First-principles data

Compound, Space group, Functional, V/N [Å³/atom]
zinc hydrogen sulfate, "P2_1/c, #14", r2SCAN, 11
Al3AsS3, Pmm2, r2SCAN, 22